Calculated properties

| formula | symmetry | case | theory | volume [Å³/atom] |
|---|---|---|---|---|
| orthorhombic InB3N3P | Amm2, No. 38 | at 6 GPa | DFT-PBEsol | 12.4 |